Simulation summary

With rVV10, we obtain for a neutral Se interstitial (Seᵢ) in monoclinic ScSb₃Se₃Te₃ (space group Cm) (30-atom supercell, elemental reference states) a defect formation energy of 1.42 eV.
With optB88-vdW, we obtain for a neutral Sb vacancy defect (VSb) (site 2 of 4) in rhombohedral ordered In₀.₂Al₀.₈As₀.₂Sb₀.₈ (space group R3m) (70-atom supercell, elemental reference states) (remark: doubtful: it includes the strain energy of another functional's geometry) a defect formation energy of 2.06 eV.
With HSE06 hybrid DFT, we obtain for a neutral Ir vacancy defect (VIr) (next to 2 Ir and 10 Ni) in orthorhombic Ni₅Ir₃ (space group Cmmm) (Ni-rich environment, 32 atoms per supercell) (remark: doubtful: it includes the strain energy of another functional's geometry) a defect formation energy of 2.21 eV.
Calculations on a neutral As vacancy defect (VAs) (site 4 of 5) in monoclinic Ga₄In₂As₅Sb (space group Pm) (48-atom supercell, elemental reference states) with DFT (PBEsol) (remark: doubtful) yield a defect formation energy of 2.43 eV.
With DFT (PBEsol), we obtain for a neutral V-on-Ga antisite (site 1 of 2) in V12Ga3Sn (space group Pmmm) (32-atom cell, from the pure elements) a defect formation energy of 0.47 eV.
With SevenNet-0 (machine-learned potential), we obtain for a neutral S vacancy defect (VS) in orthorhombic Cd₃S₂Se (space group Immm) (30-atom supercell, elemental reference states) a defect formation energy of 1.47 eV.
Calculations on a neutral Mo vacancy defect (VMo) in orthorhombic Mo₂WHfSi₈ (space group Cmmm) (24-atom supercell, elemental reference states) with SevenNet-0 (machine-learned potential) yield a defect formation energy of 2.92 eV.
With optPBE-vdW, we obtain for a neutral Te vacancy defect (VTe) (site 1 of 3) in monoclinic Sb₃AsTe₃ (space group C2/m) (42-atom supercell, elemental reference states) (remark: doubtful: it includes the strain energy of another functional's geometry) a defect formation energy of 1.47 eV.
Calculations on a neutral Rb interstitial in RbCuF3 (space group P4/mbm) (30-atom cell, from the pure elements) with HSE06 hybrid DFT (remark: doubtful: it includes the strain energy of another functional's geometry) yield a defect formation energy of 1.51 eV.
With DFT-LDA, we obtain for a neutral Mg interstitial (Mgᵢ) in monoclinic Cd₅MgTe₆ (space group P2) (24-atom supercell, elemental reference states) (remark: doubtful: it includes the strain energy of another functional's geometry) a defect formation energy of 1.16 eV.
Calculations on a neutral O vacancy (site 2 of 2) in Sc2PbZrO6 (space group R3) (30-atom cell, from the pure elements) with DFT (PBEsol) yield a defect formation energy of 5.51 eV.
Calculations on a neutral S vacancy defect (VS) (site 3 of 3) in monoclinic BaSbGaS₄ (space group P2₁/m) (28-atom supercell, elemental reference states) with MACE-MPA-0+D3(BJ) (machine-learned potential) yield a defect formation energy of 2.01 eV.
With DFT (PBEsol), we obtain for a neutral Ge vacancy (next to 2 Ge, 2 Si, 7 Ti and 1 W) in WTi7Si5Ge3 (space group Pm) (32-atom cell, from the pure elements) a defect formation energy of 2.00 eV.
With DFT (PBEsol), we obtain for a neutral Cu interstitial in Si4CGe3 (space group C2) (64-atom cell, from the pure elements) (remark: doubtful) a defect formation energy of 1.26 eV.
Calculations on a neutral Cd vacancy (site 1 of 8) in Cd8S3Se5 (space group P3m1) (48-atom cell, from the pure elements) with DFT-LDA (remark: doubtful: it includes the strain energy of another functional's geometry) yield a defect formation energy of 3.91 eV.
With r²SCAN+SOC, we obtain for a neutral Al vacancy defect (VAl) (next to 10 Al and 1 Ru) in orthorhombic Al₁₂NiRu (space group Amm2) (42-atom supercell, elemental reference states) (remark: doubtful: it includes the strain energy of another functional's geometry) a defect formation energy of -0.02 eV.
Calculations on neutral antisite W on the Mo sublattice (WMo) (next to 8 W) in trigonal Mo₃W₄Nb₂ (space group P3̄m1) (36-atom supercell, elemental reference states) with BLYP (remark: doubtful: it includes the strain energy of another functional's geometry) yield a defect formation energy of -0.03 eV.
Calculations on neutral antisite Co on the Al sublattice (CoAl) (next to 3 Al, 12 Co and 1 Ti) in trigonal Al₂Co₈NbTi (space group P3m1) (36-atom supercell, elemental reference states) with DFT (PBEsol) yield a defect formation energy of 1.24 eV.
With TM, we obtain for a neutral Pd vacancy defect (VPd) in rhombohedral InPd₃Ba₂ (space group R3̄m) (24-atom supercell, elemental reference states) (remark: doubtful: it includes the strain energy of another functional's geometry) a defect formation energy of 1.36 eV.
Calculations on a neutral interstitial Cu atom (Cuᵢ) in triclinic Cs₂SbSnH (space group P1̄) (30-atom supercell, elemental reference states) with HSE06 hybrid DFT (remark: doubtful: it includes the strain energy of another functional's geometry) yield a defect formation energy of 1.30 eV.
With N12, we obtain for a neutral Ga-on-Sc antisite in MgScCu2Ga2 (space group P-3m1) (36-atom cell, from the pure elements) (remark: doubtful: it includes the strain energy of another functional's geometry) a defect formation energy of 1.77 eV.
Calculations on a neutral Ni vacancy (next to 4 Ge and 8 Ni) in TiNi6Ge (space group P4/mmm) (32-atom cell, from the pure elements) with r²SCAN+rVV10 yield a defect formation energy of 1.19 eV.
Calculations on a neutral Mn vacancy defect (VMn) in cotunnite-type manganese(II) fluoride (space group Pnma) (Mn-rich environment, 24 atoms per supercell) with DFT (PBEsol) (remark: not the ground state) yield a defect formation energy of 1.77 eV.
Calculations on neutral antisite Hf on the Pd sublattice (HfPd) (site 2 of 3) in tetragonal In₄Pd₅Hf (space group P4/mmm) (40-atom supercell, elemental reference states) with r2SCAN meta-GGA yield a defect formation energy of 1.52 eV.
With DFT (PBEsol), we obtain for a neutral Hf vacancy in HfZr2N (space group Cmc21) (32-atom cell, from the pure elements) a defect formation energy of 3.93 eV.
Calculations on a neutral O interstitial in TiTaW2 (space group F-43m) (32-atom cell, from the pure elements) with DFT (PBEsol) yield a defect formation energy of -2.85 eV.
Calculations on a neutral Hf interstitial (Hfᵢ) in rhombohedral Hf₃Y₅N₈ (space group R3̄m) (32-atom supercell, elemental reference states) with DFT (PBEsol) yield a defect formation energy of 10.93 eV.
With WC, we obtain for neutral antisite Ag on the W sublattice (AgW) (4-fold site) in monoclinic W₂AgYO₈ (space group C2/m) (24-atom supercell, elemental reference states) (remark: doubtful: it includes the strain energy of another functional's geometry) a defect formation energy of 12.28 eV.
Calculations on a neutral B vacancy defect (VB) in tetragonal Al₂BAs₃ (space group I4̄m2) (30-atom supercell, elemental reference states) with r2SCAN meta-GGA yield a defect formation energy of 1.41 eV.
With PET-MAD-S 1.6 (machine-learned potential), we obtain for a neutral Mo vacancy (site 3 of 8) in Mo8P5 (space group Pm) (26-atom cell, Mo-rich) a defect formation energy of 1.41 eV.
With DFT (PBEsol), we obtain for a neutral Al vacancy defect (VAl) in orthorhombic AlGd₃O₆ (space group Cmc2₁) (40-atom supercell, elemental reference states) (remark: doubtful) a defect formation energy of 10.85 eV.
Calculations on a neutral Hf vacancy defect (VHf) in monoclinic HfPbK₂Se₄ (space group P2/m) (32-atom supercell, elemental reference states) with DFT-LDA (remark: doubtful: it includes the strain energy of another functional's geometry) yield a defect formation energy of 6.51 eV.